Computed values

AuCu₂ (P6₃/mmc), Cᵢ× center, Cu-rich limit, 36-atom supercell
functional: PET-MAD-S 1.6 (machine-learned potential)
E_f: 3.43 eV

Ag3TiF7 (R3m), V substituting for Ti, 1 in 4
functional: PBEsol
net magnetic moment of the simulation cell (spin only): 1 μ_B
maximum spin magnetic moment on a single atom: 0.848 μ_B

K4ZnSb2 (R-3m), (10-10) surface, 6.9 Å film
functional: r2SCAN+D3(BJ)
vacuum work function: 2.86 eV

Sr2PtIn6 (P-3m1)
functional: rev-vdW-DF2
calculated band gap: 0.00 eV

pyrite-type O₂Pb, Hf_Pb center, 1 out of 8
functional: PBEsol
ΔE_sub: -7.50 eV

F₃In (R3̄c), biaxially strained by -1.5% in the (0001) plane
functional: HSE06@PBE
calculated maximum bandgap in the neighbourhood of the Fermi energy: 6.425 eV
calculated HOMO-LUMO energy gap ΔE_HL: 6.425 eV
expt.: unstrained F3In (R-3c): band gap = 8.2 eV

N₂VY (P6₃/mmc), v_Y× center, 32-atom supercell, referenced to the pure elements
functional: SevenNet-0 (machine-learned potential)
E_f: 2.35 eV

Nb4O5 (P42/nmc)
functional: PBEsol+DMFT
maximum PM-phase persistent d-shell moment: 0.090 μ_B
max. instantaneous d moment: 1.577 μ_B

Ti6PtGe2 (P-62m)
functional: PBEsol
bulk modulus B: 148 GPa

Ag₂Se₃Si (Cmc2₁), (010) face, 10.8 Å slab
functional: PBEsol
electron affinity: 4.33 eV

alpha-Ga₂O₃ (R3̄c), Cr_Ga center, 1 out of 16
functional: r2SCANh
calculated maximum bandgap in the neighbourhood of the Fermi energy: 3.806 eV
calculated HOMO-LUMO energy gap ΔE_HL: 3.806 eV
net magnetic moment of the simulation cell (spin only): 3 μ_B
maximum spin magnetic moment on a single atom: 2.878 μ_B
expt.: undoped Ga2O3 (α, corundum, R-3c): band gap = 5.1 eV

GaNb₆Ti (Amm2), Zr_Ti center, 1 out of 4
functional: r2SCAN
cell parameter a: 3.384 Å
unit-cell parameter b: 9.124 Å
c: 9.184 Å
average distance from the dopant site to its 14 nearest neighbors: 3.074 Å
atomic volume change ΔΩ/Ω_0: 1.020 %

Si4Ge3Sn (Pmm2), neutral Sn vacancy, 32-atom cell, from the pure elements
functional: r2SCAN
E_f: 3.07 eV

Ga7Te10 (R32), Pb substituting for Te (site 1 of 5), 1 in 20
functional: PBEsol
cell parameter a: 14.38 Å
c: 17.51 Å
average distance from the dopant site to its 3 nearest neighbors: 2.704 Å
atomic volume change ΔΩ/Ω_0: -0.114 %

GaIr₂SnSr (P4/nmm), V_Ir× center (4-fold site), 30-site supercell
functional: r2SCAN+SOC
near-Fermi-level density of states (DOS, window half-width ≈ 0.4 eV): 0.491 states/eV per atom

Ca₂LaY (P4mm), (110) face, 5.3 Å slab
functional: r2SCAN+SOC
remark: doubtful: it includes the strain energy of another functional's geometry
surface energy σ: 0.66 J m-2

GeLaPPd (P4/nmm), (100) face, 12.5 Å slab
functional: rev-vdW-DF2
vacuum work function: 4.03 eV

Y5Zr3N8 (R-3m), Ta substituting for Zr, 1 in 6
functional: r2SCAN+D3(BJ)+SOC
near-Fermi-level density of states (DOS, window half-width ≈ 0.4 eV): 0.223 states/eV per atom

MoRh₂W (I4/mmm), Mo_W× center, 32-site supercell
functional: HSE06
near-Fermi-level density of states (DOS, window half-width ≈ 0.4 eV): 0.422 states/eV per atom

Cd₂MgS₃ (P3m1)
functional: HSE06@PBE
calculated maximum bandgap in the neighbourhood of the Fermi energy: 2.492 eV
calculated HOMO-LUMO energy gap ΔE_HL: 2.492 eV

Ag₂CdSe₃SiTe (Cm), Cu_Cd center, 1 out of 4
functional: r2SCAN
ΔE_sub: 1.32 eV

GdO₃Sc (P2₁/m), (001) face, 12.0 Å slab
functional: HSE06
calculated band gap: 4.83 eV

TaMoN2 (P-6m2), (11-20) surface, 7.2 Å film
functional: r2SCAN+SOC
near-Fermi-level density of states (DOS, window half-width ≈ 0.2 eV): 0.531 states/eV per atom

IrPd₃Pt₄ (C2/m)
functional: HISS
near-Fermi-level density of states (DOS, window half-width ≈ 0.4 eV): 0.955 states/eV per atom

NaAlI4 (I-4), (100) surface, 17.8 Å film
functional: r2SCAN+rVV10
remark: doubtful: it includes the strain energy of another functional's geometry
surface energy σ: 0.08 J m-2

Li6PO5Cl (F-43m), neutral Li vacancy, 52-atom cell, from the pure elements
functional: PBEsol+D3
remark: doubtful: it includes the strain energy of another functional's geometry
E_f: 5.08 eV

Al₃Ni₂Pt (P3̄m1), (101̄0) face, 10.8 Å slab
functional: HSE06
vacuum work function: 4.57 eV

beta-Al₂O₅Ti
functional: HSE06
calculated maximum bandgap in the neighbourhood of the Fermi energy: 4.838 eV
calculated HOMO-LUMO energy gap ΔE_HL: 4.838 eV

Au₃Ge₄La₂Mn (P4̄m2), V_Ge× center (site 3 of 3), 30-site supercell
functional: HSE06
near-Fermi-level density of states (DOS, window half-width ≈ 0.4 eV): 0.313 states/eV per atom
spin polarization near the Fermi level: -2.08 %
net magnetic moment of the simulation cell (spin only): 13.51 μ_B
maximum spin magnetic moment on a single atom: 4.430 μ_B

Pd₄Sc₂YZn (R3̄m)
functional: PBEsol
frequency of the lowest Γ-point optical mode (negative values denote imaginary frequencies): 47.72 1/cm

CrAsTe (P213), (001) surface, 6.3 Å film
functional: r2SCAN
electron affinity: 4.67 eV

AsGaIn₂P₂ (P3̄m1), (101̄0) face, 9.9 Å slab
functional: mTASK
vacuum work function: 3.93 eV